When AlNbO₄ (aluminum niobate) [F-43m, #216] (same cell size and shape as GaNbO₄) is calculated with BLYP (remark: without LO-TO splitting), the highest phonon wavenumber at q = 0 (without LO–TO splitting) is 900 1/cm.
We ran HSE06 on FeAsTe [P21/c] (-3% uniaxial strain along [010]) (remark: without LO-TO splitting) and found that its highest phonon wavenumber at q = 0 (without LO–TO splitting) is 360 1/cm.